RuCp2 adsorbed on bare amorphous Al2O3, associative (non-dissociative) adsorption at 0.90 nm⁻² / r2SCAN+rVV10 (remark: one small patch, and a learned potential made the glass; a bond of the surface opens) / closest bonding distance of adsorbate Ru to surface Al: 2.64 Å / largest change in d(Ru–C) from the free to the adsorbed molecule: 0.057 Å / largest Δd(C-C) on adsorption: -0.011 Å